crystal	symmetry	case	method	remark	result
Sr2BiSbO6	R-3	at 2 GPa	DFT (PBEsol)	-	frequency of the lowest Γ-point optical mode (negative values denote imaginary frequencies) 72.26 1/cm; mean high-frequency relative permittivity 5.107; static refractive index n(0) averaged over directions 2.260; birefringence n∥ − n⊥ relative to the optic axis -0.101
tetragonal NaLi₂AuI₄	I4̄2m	-	r2SCAN+SOC	-	atomic volume 35.6 Å^3/atom
rhombohedral CdCN₂	R3̄m	-	DFT (PBEsol)	doubtful: differences from other cells or methods may come from unequal k-meshes, smearings or other settings; without LO-TO splitting	highest Γ-point phonon frequency 2051 1/cm
rhombohedral In₃AlPAs₃	R3m	uniaxially strained by +3% along [11̄00]	DFT (PBEsol)	-	frequency of the lowest Γ-point optical mode (negative values denote imaginary frequencies) 35.55 1/cm